First-principles data

At the PBE level, the Mg_Zn⁰ defect in monoclinic ordered Mg₀.₅Zn₀.₅O in No. 12 (32-atom simulation cell, with respect to the elemental phases) shows a defect formation energy of -2.88 eV. At the BLYP level, the Y_Al⁰ defect in cubic YAl₂ in No. 227 (24-site supercell, μ_Al at the Al-rich limit) (remark: doubtful: it includes the strain energy of another functional's geometry) shows a defect formation energy of 3.77 eV. At the PBEsol level, the Alᵢ⁰ defect in orthorhombic ordered In₀.₂₅Ga₀.₅Al₀.₂₅Sb in No. 25 (biaxially strained by -2.25% in the (100) plane (tetragonal {100}), cell of 32 atoms, relative to the elemental phases) (remark: doubtful) shows a defect formation energy of 1.92 eV. According to PBE, the Va_C⁰ defect in orthorhombic Zr₂CN in No. 47 (biaxial ε_∥ = +3% in (100) ({110} in cubic indices), 32 atoms/cell, μ_i from the pure elements) (remark: doubtful: it includes the strain energy of another functional's geometry) has a defect formation energy of 1.14 eV. According to vdW-DF-cx, the Pt_Ge⁰ defect in trigonal Pt₆Ge₂Si in No. 157 (27-atom simulation cell, with respect to the elemental phases) (remark: doubtful: it includes the strain energy of another functional's geometry) has a defect formation energy of 1.80 eV. At the PET-MAD-S 1.6 (machine-learned potential) level, the Pb_Cd⁰ defect in rhombohedral Pb₃CdSe₂Te₂ in No. 166 (32-atom simulation cell, with respect to the elemental phases) shows a defect formation energy of -0.07 eV. At the r²SCAN+rVV10 level, the Va_Nb⁰ defect (site 2 of 2) in orthorhombic Nb₂MoReS₈ in No. 25 (24-atom simulation cell, with respect to the elemental phases) (remark: doubtful: it includes the strain energy of another functional's geometry) shows a defect formation energy of 7.88 eV. According to rev-vdW-DF2, the Va_S⁰ defect (site 2 of 4) in monoclinic WSSe in No. 6 (24-atom simulation cell, with respect to the elemental phases) has a defect formation energy of 3.47 eV. According to PBE, the Va_As⁰ defect in trigonal CdAs₂O₆ in No. 162 (27-atom simulation cell, with respect to the elemental phases) has a defect formation energy of 10.19 eV. According to revPBE, the Ta_Nb⁰ defect (site 1 of 3) in orthorhombic TaNb₅N₆ in No. 25 (24-atom simulation cell, with respect to the elemental phases) (remark: doubtful: it includes the strain energy of another functional's geometry) has a defect formation energy of 0.06 eV. At the PBE level, the Fᵢ⁰ defect in trigonal SnGe₂ in No. 156 (24-site supercell, μ_Ge at the Ge-rich limit) shows a defect formation energy of -2.04 eV. At the PBE level, the Va_Cu⁰ defect in orthorhombic Ni₂CuAl₃ in No. 65 (24-atom simulation cell, with respect to the elemental phases) (remark: doubtful: it includes the strain energy of another functional's geometry) shows a defect formation energy of 0.19 eV. At the optB88-vdW level, the Va_Si⁰ defect (site 5 of 9) in triclinic ordered Ge₀.₁Si₀.₉ in No. 1 (30-site supercell, μ_Ge at the Ge-rich limit) (remark: doubtful: it includes the strain energy of another functional's geometry) shows a defect formation energy of 3.16 eV. At the r2SCAN level, the In_P⁰ defect in tetragonal ordered InAs₀.₅P₀.₅ in No. 115 (32-atom simulation cell, with respect to the elemental phases) (remark: doubtful: it includes the strain energy of another functional's geometry) shows a defect formation energy of 2.59 eV. At the PET-OMat-S (machine-learned potential) level, the Va_S⁰ defect in a sheet of MoSTe (36-atom simulation cell, biaxially strained in-plane by +1%, relative to the pure elements) shows a defect formation energy of 3.24 eV. According to PET-OMat-S (machine-learned potential), the Va_V⁰ defect in cubic VNiSi in No. 216 (24-atom simulation cell, with respect to the elemental phases) has a defect formation energy of 0.57 eV.